compound & space group & functional & volume per atom [Å3/atom] \\
\hline
hexagonal InBN$_2$ & P$\bar{6}$m2, no. 187 & optB88-vdW & 14.7 \\
BaAl2HfO6 & I-42m & MACE-MPA-0 (machine-learned potential) & 11.1 \\